Formula	Case	Theory	Remark	Binding energy (positive if bound) relative to interstitial F 4.9 Å into the GaN (Fermi level at the VBM of GaN) [eV]
N vacancy with added F near the interface of SiO2 on the polar faces of GaN	at a depth of 1.3 Å in GaN, measured from interface 1 between its Ga face (0001) and SiO2	r2SCAN meta-GGA	one site in one model; the defect moves or rebonds away from this site; includes a wider rearrangement of the stack; its rebonding leaves an atom further out short of a bond; its depth differs with its charge; an unsure charge correction; not checked against measurements	2.08